Computed values

| Formula | Symmetry | System | Functional | Remark | Result |
|---|---|---|---|---|---|
| N_O near the a-Al₂O₃/a-InGaZnO₄ interface | - | z = 2.5 Å into amorphous InGaZnO₄, with z = 0 at interface 1 | r2SCAN | one site in one model; the glass itself may hold the carrier; includes a wider rearrangement of the stack; the same calculation in HSE06 missed its lab check | transition level above valence band of amorphous InGaZnO4 (+1/-1) 0.92 eV |
| gas-phase reaction AlMeCl2 + HF → AlMeFCl + HCl | - | - | ωB97M-V//PBE0-D3(BJ) in PySCF | - | reaction enthalpy at 298 K -25.3 kJ/mol |
| low-density non-crystalline InGaZnO₄ (mass density 5.53 g/cm³) | - | In atom (bonded to 5 O; 3.48 Å from the defect) at interstitial H (charge +1; as a hydroxyl; nearest metals In at 2.5 Å, Zn at 2.6 Å, In at 2.6 Å, Zn at 2.7 Å and Ga at 2.9 Å) | r2SCAN | such values missed their lab check, which had only other elements; a learned potential made the glass; includes a lasting rearrangement of the glass | quadrupole coupling C_Q of ¹¹⁵In 161 MHz; field-gradient asymmetry η 0.72 |
| 4H-SiC | - | nitrogen–carbon complex (Nᵢ–Cᵢ), 4H polytype, charge -1, C1 symmetry, local vibrational mode: the 5th highest of 7 | r2SCAN | may lie within the host's longitudinal optical band | harmonic wavenumber 978 cm-1; harmonic wavenumber (¹⁵N in place of ¹⁴N at the defect's N) 973 cm-1; harmonic wavenumber (¹³C in place of ¹²C at the defect's C) 976 cm-1 |
| amorphous GaZnO_x (Ga/Zn = 1/2) | - | Ga atom (bonded to 5 O; 3.85 Å from the defect) at an O vacancy holding two H (charge +2; as one H on metal and a hydroxyl; the missing O was bonded to 1 Ga and 3 Zn; nearest metals Ga at 1.9 Å, Zn at 1.9 Å, Zn at 2.1 Å, Zn at 2.8 Å and Zn at 3.3 Å) | r2SCAN | such values missed their lab check; a learned potential made the glass | quadrupole coupling C_Q of ⁷¹Ga -11.1 MHz; field-gradient asymmetry η 0.37 |
| Rh(C2H4)2Cp adsorbed on Rh(211) precovered with 15.7 H per nm² | - | 1.78 nm² of surface per periodic cell | optB88-vdW//rev-vdW-DF2 | the same calculation in rev-vdW-DF2 missed its lab check on clean surfaces; it binds differently on the clean surface | change in adsorption energy from the clean surface (positive if weaker) 1.97 eV |
| isolated neutral Al–Hf diatomic system | - | lowest electronic state found, unrestricted calculation | scalar-relativistic ωB97M-V | unlike r2SCAN's | net number of unpaired spins (0.6 Å apart) 1; net number of unpaired spins (1.1 Å apart) 1 |
| bilayer of WSSe (Se-W-S from the bottom) on MoSSe (S-Mo-Se from the bottom) midway between AbA BcB and AbA CaC stacking | - | sites labeled bottom to top, uppercase for anions and lowercase for cations, strained to the same lattice parameter | optB86b-vdW | not checked against measurements; sensitive to the choice of valence shells | energy relative to AbA BcB stacking 13.85 meV per unit cell; interlayer spacing between the facing atomic planes 3.347 Å |
| amorphous-phase Hf₂Si₂O₅N₂ | - | reaction Hf-N + NH3 → Hf-NH2 + H-N of one molecule with one Hf-N bond, at one 2.01 Å bond picked for a low transition state and for a low product, with the attacked Hf bonded to 4 O and 2 N, and the leaving N to 2 Si and 1 Hf at angles of 121° and 138° to the bond | transition-state theory on r2SCAN+rVV10 | not checked against measurements; a learned potential made the glass; other bonds change too; the search is unsure in glasses with a metal; rough, as the saddle's unstable mode wasn't resolved; the attacked bond doesn't fully break; a higher saddle may lie on the way; no tunnelling or back reaction | log10 of the rate per bond in s⁻¹ (in equilibrium with the gas at 1 bar, 400 °C) 4.3; log10 of the rate per bond in s⁻¹ (in equilibrium with the gas at 1 bar, 900 °C) 5.6 |
| one Ne atom on free-standing graphene with a 21.8° tilt boundary of pentagons and heptagons | - | at the transition state for passing through | r2SCAN+rVV10 | - | harmonic wavenumber of the guest with the sheet held still (highest mode) 919 cm-1; harmonic wavenumber of the guest with the sheet held still (2nd highest mode) 825 cm-1; imaginary wavenumber along the path with the sheet held still 513 cm-1 |
| TiSi₂ | Fddd | randomly distributed C interstitials, 11.9 defects per 100 lattice sites, static lattice, directionally averaged | PBEsol + Kubo-Greenwood | not checked against measurements; a cell changed shape, which a film might not allow | residual resistivity 206 μΩ cm; residual resistivity per defect concentration 17 μΩ cm per % of sites |
| Ga₂O₃ with an amorphous structure | - | O atom (neighbours Ga at 1.79 Å (which has 3 O), Ga at 1.90 Å (5 O), Ga at 2.21 Å (5 O); 2.64 Å from the defect) at an O vacancy holding one H (charge 0; as H on metal; the missing O was bonded to 3 Ga; nearest metals Ga at 1.1 Å, Ga at 1.8 Å, Ga at 3.0 Å, Ga at 3.5 Å and Ga at 3.7 Å) | HSE06 on r2SCAN geometries | a learned potential made the glass; this form is never the stable one in HSE06 | net s spin on the atom (in its PAW sphere) 0.004 electrons; net p spin on the atom (in its PAW sphere) 0.084 electrons |
| Si–N bond rupture upon H₃PO₄ attack on the silicon nitride model compound Si(NH₂)₂F-NHSiH₃ in aqueous media | - | extra explicit waters: 4, etchant: 1 M, mechanism: associative | ωB97M-V/SMD//B3LYP-D4 | this method missed its lab check; in ωB97M-V/SMD it lies below a neighboring minimum, so is no barrier from that side | Gibbs energy of the fourth transition state relative to the separated reactants (H transfer, 25 °C) -61.2 kJ/mol |
| Ni at the Mo(110)/α-quartz SiO₂(0001) coincidence interface with O-terminated SiO₂ | - | 1 solute per 1.19 nm², 17:6 surface unit cell match, twist angle 4.7°, SiO₂ strain -0.9% and -4.3% | RPBE | not checked against measurements; an idealized interface, with no sites tried inside the SiO2; the partner has distorted | segregation energy from a substitutional site in bulk Mo (negative if bound) (most stable site) -1.18 eV |
| a C dangling bond (backed by three Si) near the interface of SiO2 on the polar faces of 4H-SiC | - | 0.8 Å into the 4H-SiC from interface 2, the C face, (000-1), of 4H-SiC against SiO2, total charge 0, reaction: C• + H2 → C-H + H | r2SCAN | one path at one site in one model; the same calculation in HSE06 missed its lab check | energy of the initial state relative to the neutral dangling bond alone and H2 in the gas 0.00 eV; energy of the transition state relative to the neutral dangling bond alone and H2 in the gas 0.66 eV; energy of the final state relative to the neutral dangling bond alone and H2 in the gas 0.22 eV; reaction energy from separated reactants to separated products 0.29 eV |
| Cl-containing symmetric tilt CSL boundary Σ13 (320)[001] in fcc-Cu | - | solute in place of Cu, solute density per area 1.45 nm⁻² | LAK + Landauer transport | the same calculation in r2SCAN missed its lab check on pure metals' clean boundaries; may not be converged | specific resistance added to the clean boundary's 0.231 fΩ m²; specific resistance 0.351 fΩ m²; mean electron reflection probability 29.0 %; Landauer conductance per area 0.8252 ×10¹⁵ S/m² |
| NiSi₂ | Fm3̄m | unsupported 4.97-nm-thick nanosheet with (111) faces, made, 48-atomic-layer slab, Si-terminated on both sides, unrelaxed spacing of 0.78 Å to the subsurface Ni layer, T = 300 K, transport along [101̄], projected onto atomic spheres | r2SCAN | - | share of the ballistic conductance (layer 43 from the top, Si) 1.1 %; share of the ballistic conductance (layer 44 from the top, Ni) 3.5 %; share of the ballistic conductance (layer 45 from the top, Si) 0.9 %; share of the ballistic conductance (layer 46 from the top, Si) 0.7 %; share of the ballistic conductance (layer 47 from the top, Ni) 4.1 %; share of the ballistic conductance (layer 48 from the top, Si) 1.8 % |
| interstitial C solute at the asymmetric 53° boundary with planes (12 -10 -2 3) and (-4 -6 10 13) in hcp Ru | - | position 104 in the MLIP stability order of 123 sites (most stable = 1), coverage of 0.77 solute atoms per nm² | PBEsol | not checked against measurements | segregation energy from its most stable site in bulk Ru (negative if bound) 0.26 eV |
| polar orthorhombic Hf₀.₅Zr₀.₅O₂ with Ce substituting for 6.25% of the cations | - | (001) film, -1% biaxial strain, Hf₁₅Zr₁₅Ce₂O₆₄ SQS cell, homogeneous polarization switching via Pbcm with O crossing the cation planes | r2SCAN+rVV10 | not checked against measurements | switching barrier 142.3 meV per formula unit; energy of the reversed state relative to the start, with the dopants left in place -0.1 meV per formula unit; spontaneous polarization (half the charge switched along c) 68.0 μC/cm² |
| TiN(100) surface without adsorbates | - | reaction ZnEt2 → ZnEt* + Et* (dissociative adsorption), cell cross-section 1.16 nm² parallel to the surface | transition-state theory on rev-vdW-DF2//r2SCAN+rVV10 | r2SCAN+rVV10 missed its lab check on barriers | log10 of the rate constant of crossing the barrier in s⁻¹ (from the adsorbed state, 100 °C) 3.3; log10 of the rate constant of crossing the barrier in s⁻¹ (from the adsorbed state, 200 °C) 5.3; log10 of the rate constant of crossing the barrier in s⁻¹ (from the adsorbed state, 300 °C) 6.7; log10 of the rate constant of crossing the barrier in s⁻¹ (from the adsorbed state, 400 °C) 7.6 |
| the transition state of the gas-phase ligand exchange SiCl4 + SiH3N(CH3)2 → SiCl3N(CH3)2 + SiH3Cl | - | singlet path | ωB97X-D3(BJ) | - | Si-Cl distance (breaking bond) 2.44 Å; Si-Cl Mayer bond order (breaking bond) 0.54; Si-N distance (breaking bond) 1.98 Å; Si-N Mayer bond order (breaking bond) 0.66; Si-N distance (forming bond) 1.84 Å; Si-N Mayer bond order (forming bond) 0.87 |
| zinc-blende InP | - | gallium at the indium position (GaIn), neutral charge state | HSE06 (partly with r2SCAN force constants) + T-matrix | not checked against measurements | resonant phonon-scattering frequency 3.0 THz |
| O-vacancy defect near the interface between Al₂O₃ and Si(001) | - | depth 3.8 Å in a-Al₂O₃ from interface 2, the lower face of Si(001), with 3 Al nearest neighbours | HSE06 | one site in one model | net spin moment (charge state +1) 1 μB; shortest distance across the vacancy, Al-Al (charge state +1) 2.97 Å; largest Hirshfeld spin of one atom, on Al (charge state +1) 0.41 μB |
| α-cristobalite SiO2(101) with 4.9 single silanols per nm² | - | surface O atom (bonded to Si, and to Hf of the adsorbate; 0.3 Å below the adsorbate-free surface's top heavy atom) beside the adsorbed product of the step O-Hf(C5H5)2Cl* + H2O → O-Hf(C5H5)2(OH)* + HCl (earlier: HfCp2Cl2 binds at O-H and loses Cl as HCl), coverage 0.61 per nm² | HSE06 ΔSCF on r2SCAN+rVV10 geometries | its lab check passed, but had no case like this; the product may have lower forms | core-level O 1s binding energy (from the vacuum level of the adsorbate-free surface, calibrated to one measured line) 536.39 eV; core-level O 1s binding-energy shift (relative to the substrate's own line) -1.56 eV |
| decomposition of surface-bound Al(CH₃)I₂ to surface-bound Al(CH₃)I and iodine adatom on Mo(110) | - | - | optB88-vdW//rev-vdW-DF2 | the same calculation in rev-vdW-DF2 missed its lab check; a bond is so stretched that an adsorbate may be little more than its pieces; a pose with a barely broken bond is lower; the path may not begin at the reactant's pose | activation barrier from the adsorbed reactant 3.08 eV |
| the aqueous cleavage of the Si-C bond of SiF3-CH2SiH3 (a cluster model of SiC or SiCO) by acid hydrolysis with H3O⁺ | - | 3 further explicit waters, etchant at 1 mol/L, associative path | r2SCAN-D4/SMD//B3LYP-D4 | this method missed its lab check; probably too high, as the hydronium must stay beside the bond | Gibbs energy of the reactant complex relative to the separated reactants (25 °C) 36.8 kJ/mol; Gibbs energy of the intermediate relative to the separated reactants (adduct, 25 °C) 65.1 kJ/mol; Gibbs energy of the second transition state relative to the separated reactants (Si-O forms, Si-C breaks and 3 H transfers, 25 °C) 165.6 kJ/mol; Gibbs energy of the product complex relative to the separated reactants (25 °C) -30.6 kJ/mol |
| wurtzite GaN | P63mc | K on Ga's site, in its lowest form at each charge | r2SCAN | not checked against measurements | relaxation volume (charge -1, Fermi level at the valence band top) 14.8 Å³; relaxation volume (charge -1, Fermi level at the conduction band bottom) 9.1 Å³; slope of the formation energy with tensile biaxial strain in the (001) plane (charge -1, Fermi level at the valence band top) -279 meV/%; slope of the formation energy with tensile strain under uniaxial stress along [100] (charge -1, Fermi level at the valence band top, minimum over orientations) -99 meV/%; slope of the formation energy with tensile strain under uniaxial stress along [100] (charge -1, Fermi level at the valence band top, maximum over orientations) -84 meV/% |
| a 3-atom Sn cluster on bare AlN(10-10) | - | lowest form found, unreacted with the surface | PBEsol | the same calculation in r2SCAN+rVV10 missed its lab check | binding energy per atom against isolated adatoms (positive if bound) 0.47 eV; energy to detach one atom as an isolated adatom 0.94 eV |
| Rb₂Au₃Tl | Pmma | r2SCAN-optimized geometry with lattice parameters a < b < c | r2SCAN + Boltzmann transport with a constant relaxation time | this method missed its lab check on Hall coefficients for a constant mean free path; the mean Hall coefficient's sign depends on the scattering that is assumed; so anisotropic that a polycrystal's value can lie far from the mean | ordinary weak-field Hall coefficient at 295 K (negative if electron-like) (field along a) -114 ×10⁻¹⁰ m³/C; ordinary weak-field Hall coefficient at 295 K (negative if electron-like) (field along b) 79.8 ×10⁻¹⁰ m³/C; ordinary weak-field Hall coefficient at 295 K (negative if electron-like) (field along c) 52.1 ×10⁻¹⁰ m³/C; ordinary weak-field Hall coefficient at 295 K (negative if electron-like) (averaged over directions) 5.92 ×10⁻¹⁰ m³/C |
| gas-phase diatomic SeI dissociating to Se + I | - | - | CCSD(T)//ωB97X-D3(BJ) | not checked against measurements | bond dissociation energy at 0 K 1.88 eV |
| otherwise H-covered Si(110) | - | band of the Si-H stretch of SiH bonded to three Si (one mode per cell) at the reacting site after the step SiH3* → SiH* + H2(g) (at two bonded surface atoms (Si-SiH3 and Si-H)), 1.3 nm² cell | r2SCAN+rVV10 | the product may have lower forms | harmonic wavenumber 2160 cm-1; anharmonic wavenumber (Morse estimate) 2081 cm-1; harmonic wavenumber with D in place of H 1553 cm-1 |
| gas-phase dissociative ionization e⁻ + Ti(NH2)(NMe2) → Ti(NMe2)⁺ + NH2 + 2 e⁻ | - | - | PBE0-D3(BJ)//ωB97X-D3(BJ) | not checked against measurements; a structure keeps a stray imaginary mode | thermochemical threshold energy at 0 K 9.86 eV |